Calculated properties

Q: What does r2SCAN give for orthorhombic CaAu8Sn2 (Immm)?
A: The ρ × λ (worst axis) is 19.3 ×10⁻¹⁶ Ω m².